Formula & System & Theory & Remark & Adsorption Gibbs free energy ΔG_ads(T, p) at T = 200 °C and p = 10 Pa, harmonic approximation [eV] & Adsorption Gibbs free energy ΔG_ads(T, p) at T = 300 °C and p = 10 Pa, harmonic approximation [eV] & Adsorption Gibbs free energy ΔG_ads(T, p) at T = 400 °C and p = 10 Pa, harmonic approximation [eV] \\
\hline
BH2Cl adsorbed on Mo(321) & - & optB88-vdW//rev-vdW-DF2 & the same calculation in rev-vdW-DF2 missed its lab check on binding energies; some starts fell apart, so it may be short-lived & -1.26 & -1.00 & -0.74 \\
PF3/Ru(0001) & - & RPBE//rev-vdW-DF2 & the same calculation in rev-vdW-DF2 missed its lab check on binding energies & 0.06 & 0.31 & 0.56 \\
Zn(C2H5)(dmap) adsorbed on Cu(111) & dmap: 1-dimethylamino-2-propoxide & optB88-vdW//rev-vdW-DF2 & the same calculation in rev-vdW-DF2 missed its lab check on binding energies & -0.30 & -0.02 & 0.25 \\
C2H2 adsorbed on the Al/Co termination of CoAl(110) & - & r²SCAN+rVV10//rev-vdW-DF2 & the same calculation in rev-vdW-DF2 missed its lab check on binding energies; the slab's lower magnetic state isn't used & -2.22 & -1.96 & -1.70 \\
Al(CH3)ClF adsorbed on the Al/Ir termination of IrAl(110) & - & optB88-vdW//rev-vdW-DF2 & the same calculation in rev-vdW-DF2 missed its lab check on binding energies & -0.70 & -0.42 & -0.15 \\
Hacac adsorbed on Al-terminated RuAl(100) & Hacac: acetylacetone (enol) & r²SCAN+rVV10//rev-vdW-DF2 & the same calculation in rev-vdW-DF2 missed its lab check on binding energies; some starts fell apart, so it may be short-lived & -1.12 & -0.81 & -0.50 \\
SiI2 adsorbed on Si-terminated tetragonal MoSi2(112) & - & r²SCAN+rVV10//rev-vdW-DF2 & the same calculation in rev-vdW-DF2 missed its lab check on binding energies; a pose with a barely broken bond is lower; some starts fell apart, so it may be short-lived & -1.33 & -1.06 & -0.79 \\
Si3H8 adsorbed on Si-terminated CoSi2(111) & - & r²SCAN+rVV10//rev-vdW-DF2 & the same calculation in rev-vdW-DF2 missed its lab check on binding energies; an adsorbed state has a lower form, perhaps behind a barrier & 0.74 & 0.99 & 1.23 \\
SiH3Cl/δ-Ni2Si(100) (Ni-terminated, axes b < a < c) & - & RPBE//rev-vdW-DF2 & the same calculation in rev-vdW-DF2 missed its lab check on binding energies & 0.17 & 0.42 & 0.68 \\
ZrBr4 adsorbed on Si-terminated ZrSi2(021) (axes c < a < b) & - & r²SCAN+rVV10//rev-vdW-DF2 & the same calculation in rev-vdW-DF2 missed its lab check on binding energies & -0.34 & -0.06 & 0.21 \\
adsorbed TiCl3 on the Si termination of C49-TiSi2(021) (indexed with a < c < b) & - & optB88-vdW//rev-vdW-DF2 & the same calculation in rev-vdW-DF2 missed its lab check on binding energies; the surface itself rearranges & -1.04 & -0.76 & -0.47 \\
AlH2(CH2CHCH2) adsorbed on the Al/Rh termination of RhAl(110) & - & r²SCAN+rVV10//rev-vdW-DF2 & the same calculation in rev-vdW-DF2 missed its lab check on binding energies & -2.41 & -2.17 & -1.92 \\
Rh(C2H4)2(acac) adsorbed on Rh(211) & acac: acetylacetonate & r²SCAN+rVV10//rev-vdW-DF2 & the same calculation in rev-vdW-DF2 missed its lab check on binding energies; the slab's lower magnetic state isn't used & -1.90 & -1.58 & -1.27 \\
Mo/N-terminated β-Mo2N(001) with adsorbed CH3Br & - & RPBE//rev-vdW-DF2 & the same calculation in rev-vdW-DF2 missed its lab check on binding energies & 0.88 & 1.10 & 1.31 \\
adsorbed AlH2I on Al-terminated Al3Ti(110) & - & optB88-vdW//rev-vdW-DF2 & the same calculation in rev-vdW-DF2 missed its lab check on binding energies & -0.65 & -0.38 & -0.11 \\
CH3CH(CH3)NCHCH3 adsorbed on Ni/Si-terminated NiSi(111) & - & optB88-vdW//rev-vdW-DF2 & the same calculation in rev-vdW-DF2 missed its lab check on binding energies & -0.70 & -0.40 & -0.09 \\
CH3OH adsorbed on Al/Ni-terminated NiAl(110) & - & rev-vdW-DF2 & this method missed its lab check on binding energies & 0.45 & 0.68 & 0.90 \\
AlH2(N(CH3)2) adsorbed on W(110) & - & r²SCAN+rVV10//rev-vdW-DF2 & the same calculation in rev-vdW-DF2 missed its lab check on binding energies & -2.54 & -2.25 & -1.97 \\
c-[CH(CH2CH3)CH2CH2CH2CH2] adsorbed on NiSi2(111) with Si termination & - & r²SCAN+rVV10//rev-vdW-DF2 & the same calculation in rev-vdW-DF2 missed its lab check on binding energies & 0.71 & 0.96 & 1.21 \\
SiCl2 adsorbed on Si-terminated PtSi(011) (axes b < a < c) & - & r²SCAN+rVV10//rev-vdW-DF2 & the same calculation in rev-vdW-DF2 missed its lab check on binding energies & -1.11 & -0.85 & -0.60 \\
SiHCl3/Co(0001) & - & r²SCAN+rVV10//rev-vdW-DF2 & the same calculation in rev-vdW-DF2 missed its lab check on binding energies; some starts fell apart, so it may be short-lived & 0.66 & 0.89 & 1.12 \\
adsorbed SiI3OCH3 on Si-terminated NbSi2(10-12) & - & rev-vdW-DF2 & this method missed its lab check on binding energies & 0.61 & 0.90 & 1.18 \\
CH3CHO/Ir(211) & - & optB88-vdW//rev-vdW-DF2 & the same calculation in rev-vdW-DF2 missed its lab check on binding energies & -0.32 & -0.05 & 0.21 \\
CH3C(CH3)O adsorbed on Al-terminated γ-TiAl(110) & - & rev-vdW-DF2 & this method missed its lab check on binding energies & -0.15 & 0.15 & 0.44 \\
N2 adsorbed on the Co/Si termination of CoSi(100) & - & optB88-vdW//rev-vdW-DF2 & the same calculation in rev-vdW-DF2 missed its lab check on binding energies & 0.13 & 0.35 & 0.57 \\
Al(N(CH3)2)2Cl adsorbed on Al-terminated θ-CuAl2(001) & - & r²SCAN+rVV10//rev-vdW-DF2 & the same calculation in rev-vdW-DF2 missed its lab check on binding energies & -1.45 & -1.13 & -0.81 \\
adsorbed SiH2F2 on Si-terminated Mo3Si(110) & - & rev-vdW-DF2 & this method missed its lab check on binding energies & -0.18 & 0.08 & 0.34 \\
cyclic adsorbate CH(SiI3)CHCHCHCH on the Si termination of TiSi(210) (lattice constants a > c > b) & - & optB88-vdW//rev-vdW-DF2 & the same calculation in rev-vdW-DF2 missed its lab check on binding energies & -0.81 & -0.53 & -0.24 \\